Computed values

[r2SCAN+rVV10] Ag(111) with its terrace covered by 0.9 Br per nm², etch step *Ag + *Br → AgBr(g) (the Ag is an adatom, and takes Br from the terrace), 1.15 nm^2 surface supercell (remark: not checked against measurements): ΔE to the separated products = 2.49 eV, reaction energy with the products still adsorbed = -0.01 eV, E_des of the gaseous product = 2.50 eV